Zr2TiSi2 [P4/mbm] by r2SCAN -> DOS at E<sub>F</sub> 0.39 per eV per atom